Calculated properties

| compound | symmetry | system | method | result |
|---|---|---|---|---|
| ZnAg<sub>2</sub>SiTe<sub>3</sub>S | #8 | - | DFT-r2SCAN | maximum directional lattice thermal conductivity at room temperature from the Boltzmann transport equation with r2SCAN 0.97 W/m·K |
| ZnAg<sub>2</sub>GeTe<sub>4</sub> | #82 | - | r2SCAN+rVV10 | maximum directional lattice thermal conductivity at room temperature from the Boltzmann transport equation with r2SCAN 1.27 W/m·K |
| Cu2CdGeSeS3 | Cm | - | DFT-r2SCAN | maximum directional lattice thermal conductivity at room temperature from the Boltzmann transport equation with r2SCAN 4.75 W/m·K |
| LaSrO<sub>2</sub>Br | #63 | - | DFT-r2SCAN | maximum directional lattice thermal conductivity at room temperature from the Boltzmann transport equation with r2SCAN 2.73 W/m·K |
| IrTe<sub>6</sub>I<sub>3</sub> | #167 | - | r2SCAN+rVV10 | maximum directional lattice thermal conductivity at room temperature from the Boltzmann transport equation with r2SCAN 1.95 W/m·K |
| beta-LaSc<sub>3</sub>B<sub>4</sub>O<sub>12</sub> | - | - | DFT-r2SCAN | maximum directional lattice thermal conductivity at room temperature from the Boltzmann transport equation with r2SCAN 2.88 W/m·K |
| CuBeGaSe3 | Cm | - | r2SCAN+rVV10 | maximum directional lattice thermal conductivity at room temperature from the Boltzmann transport equation with r2SCAN 13.06 W/m·K |
| ZnCd<sub>4</sub>O<sub>5</sub> | #82 | - | DFT-r2SCAN | maximum directional lattice thermal conductivity at room temperature from the Boltzmann transport equation with r2SCAN 8.01 W/m·K |
| InZnPS | #160 | - | DFT-r2SCAN | maximum directional lattice thermal conductivity at room temperature from the Boltzmann transport equation with r2SCAN 15.05 W/m·K |
| GaAlN2 | Pna21 | temperature: 300 | DFT-r2SCAN | maximum directional lattice thermal conductivity at room temperature from the Boltzmann transport equation with r2SCAN 109.07 W/m·K; mean κ<sub>lat</sub> at room temperature with no phonon–isotope scattering (r2SCAN phonon BTE) 112.68 W/m·K; fractional four-phonon contribution to the inverse lifetime of heat-carrying phonons at room temperature from Boltzmann transport theory at the r2SCAN level 2.0 %; MFP below which phonons contribute 50% of κ<sub>lat</sub> at room temperature (r²SCAN, BTE) 798.9 nm; lattice contribution to the thermal conductivity along a at room temperature (Boltzmann transport, r2SCAN functional) 107.67 W/m·K; κ<sub>L</sub> along b at room temperature (r2SCAN, phonon BTE) 107.86 W/m·K |
| CaSr<sub>3</sub>O<sub>4</sub> | #65 | - | r2SCAN+rVV10 | maximum directional lattice thermal conductivity at room temperature from the Boltzmann transport equation with r2SCAN 8.58 W/m·K |
| Cu<sub>2</sub>SrGeSe<sub>4</sub> | #40 | - | DFT-r2SCAN | maximum directional lattice thermal conductivity at room temperature from the Boltzmann transport equation with r2SCAN 1.49 W/m·K |
| HgY<sub>2</sub>O<sub>4</sub> | #12 | - | DFT-r2SCAN | maximum directional lattice thermal conductivity at room temperature from the Boltzmann transport equation with r2SCAN 5.40 W/m·K |
| CaMgS2 | R-3m | - | DFT-r2SCAN | maximum directional lattice thermal conductivity at room temperature from the Boltzmann transport equation with r2SCAN 10.54 W/m·K |
| MgMoN2 | P63/mmc | - | r2SCAN+rVV10 | maximum directional lattice thermal conductivity at room temperature from the Boltzmann transport equation with r2SCAN 70.90 W/m·K |
| LiCd2InTe4 | I-42m | - | r2SCAN+rVV10 | maximum directional lattice thermal conductivity at room temperature from the Boltzmann transport equation with r2SCAN 3.65 W/m·K |
| InAsO<sub>3</sub> | #62 | temperature: 300 | DFT-r2SCAN | maximum directional lattice thermal conductivity at room temperature from the Boltzmann transport equation with r2SCAN 8.58 W/m·K; mean κ<sub>lat</sub> at room temperature with no phonon–isotope scattering (r2SCAN phonon BTE) 8.18 W/m·K; fractional four-phonon contribution to the inverse lifetime of heat-carrying phonons at room temperature from Boltzmann transport theory at the r2SCAN level 3.6 %; MFP below which phonons contribute 50% of κ<sub>lat</sub> at room temperature (r²SCAN, BTE) 41.0 nm; lattice contribution to the thermal conductivity along a at room temperature (Boltzmann transport, r2SCAN functional) 7.48 W/m·K; κ<sub>L</sub> along b at room temperature (r2SCAN, phonon BTE) 8.36 W/m·K |
| 2H-MoSe<sub>2</sub> | - | - | r2SCAN+rVV10 | maximum directional lattice thermal conductivity at room temperature from the Boltzmann transport equation with r2SCAN 49.22 W/m·K; relative increase in κ<sub>ph</sub> at room temperature with all elements monoisotopic (r²SCAN including dispersion forces) 9.8 % |
| Zn<sub>2</sub>TeS | #122 | temperature: 300 | r2SCAN+rVV10 | maximum directional lattice thermal conductivity at room temperature from the Boltzmann transport equation with r2SCAN 14.01 W/m·K; mean κ<sub>lat</sub> at room temperature with no phonon–isotope scattering (r2SCAN phonon BTE) 14.95 W/m·K; fractional four-phonon contribution to the inverse lifetime of heat-carrying phonons at room temperature from Boltzmann transport theory at the r2SCAN level 19.3 %; MFP below which phonons contribute 50% of κ<sub>lat</sub> at room temperature (r²SCAN, BTE) 202.3 nm; lattice contribution to the thermal conductivity along a at room temperature (Boltzmann transport, r2SCAN functional) 14.01 W/m·K; κ<sub>L</sub> along b at room temperature (r2SCAN, phonon BTE) 14.01 W/m·K |
| ZnCu<sub>2</sub>SiTe<sub>2</sub>S<sub>2</sub> | #1 | temperature: 300 | r2SCAN+rVV10 | maximum directional lattice thermal conductivity at room temperature from the Boltzmann transport equation with r2SCAN 6.53 W/m·K; mean κ<sub>lat</sub> at room temperature with no phonon–isotope scattering (r2SCAN phonon BTE) 6.23 W/m·K; fractional four-phonon contribution to the inverse lifetime of heat-carrying phonons at room temperature from Boltzmann transport theory at the r2SCAN level 11.1 %; MFP below which phonons contribute 50% of κ<sub>lat</sub> at room temperature (r²SCAN, BTE) 137.2 nm; lattice contribution to the thermal conductivity along a at room temperature (Boltzmann transport, r2SCAN functional) 6.46 W/m·K; κ<sub>L</sub> along b at room temperature (r2SCAN, phonon BTE) 6.27 W/m·K |
| SnCdCu<sub>2</sub>S<sub>4</sub> | #31 | - | r2SCAN+rVV10 | maximum directional lattice thermal conductivity at room temperature from the Boltzmann transport equation with r2SCAN 6.19 W/m·K |
| chalcopyrite SnZnP<sub>2</sub> | #122 | - | DFT-r2SCAN | maximum directional lattice thermal conductivity at room temperature from the Boltzmann transport equation with r2SCAN 38.68 W/m·K; r2SCAN isotope effect P = (κ<sub>pure</sub> − κ<sub>nat</sub>)/κ<sub>nat</sub> on the lattice thermal conductivity at room temperature 14.1 % |
| reidite (ZrSiO<sub>4</sub>) | #88 | - | DFT-r2SCAN | maximum directional lattice thermal conductivity at room temperature from the Boltzmann transport equation with r2SCAN 18.24 W/m·K; r2SCAN isotope effect P = (κ<sub>pure</sub> − κ<sub>nat</sub>)/κ<sub>nat</sub> on the lattice thermal conductivity at room temperature 1.9 % |
| NbBr<sub>2</sub>Cl<sub>2</sub> | #71 | - | r2SCAN+rVV10 | maximum directional lattice thermal conductivity at room temperature from the Boltzmann transport equation with r2SCAN 4.69 W/m·K |
| Ga4GeSb2Te | I-42m | - | DFT-r2SCAN | maximum directional lattice thermal conductivity at room temperature from the Boltzmann transport equation with r2SCAN 13.37 W/m·K |
| ZnMg<sub>3</sub>Te<sub>4</sub> | #121 | temperature: 300 | r2SCAN+rVV10 | maximum directional lattice thermal conductivity at room temperature from the Boltzmann transport equation with r2SCAN 11.02 W/m·K; mean κ<sub>lat</sub> at room temperature with no phonon–isotope scattering (r2SCAN phonon BTE) 11.31 W/m·K; fractional four-phonon contribution to the inverse lifetime of heat-carrying phonons at room temperature from Boltzmann transport theory at the r2SCAN level 19.0 %; MFP below which phonons contribute 50% of κ<sub>lat</sub> at room temperature (r²SCAN, BTE) 219.5 nm; lattice contribution to the thermal conductivity along a at room temperature (Boltzmann transport, r2SCAN functional) 11.02 W/m·K; κ<sub>L</sub> along b at room temperature (r2SCAN, phonon BTE) 11.02 W/m·K |
| AlSiO3 | P-31m | - | DFT-r2SCAN | maximum directional lattice thermal conductivity at room temperature from the Boltzmann transport equation with r2SCAN 93.58 W/m·K |
| shirokshinite (Mg<sub>2</sub>NaKSi<sub>4</sub>O<sub>10</sub>F<sub>2</sub>) | - | - | DFT-r2SCAN | maximum directional lattice thermal conductivity at room temperature from the Boltzmann transport equation with r2SCAN 11.50 W/m·K |
| luzonite-type Ga<sub>3</sub>InAs<sub>4</sub> | - | - | r2SCAN+rVV10 | maximum directional lattice thermal conductivity at room temperature from the Boltzmann transport equation with r2SCAN 24.37 W/m·K; relative increase in κ<sub>ph</sub> at room temperature with all elements monoisotopic (r²SCAN including dispersion forces) 0.88 % |
| Ba3ThSe7 | Imm2 | - | r2SCAN+rVV10 | maximum directional lattice thermal conductivity at room temperature from the Boltzmann transport equation with r2SCAN 1.76 W/m·K |
| SrPo | Fm-3m | - | DFT-r2SCAN | maximum directional lattice thermal conductivity at room temperature from the Boltzmann transport equation with r2SCAN 6.29 W/m·K; fraction of bulk lattice thermal conductivity retained at a grain size of 50 nm at room temperature (r2SCAN) 52.4 % |
| dolomite CaMgC<sub>2</sub>O<sub>6</sub> | #148 | - | r2SCAN+rVV10 | maximum directional lattice thermal conductivity at room temperature from the Boltzmann transport equation with r2SCAN 7.91 W/m·K |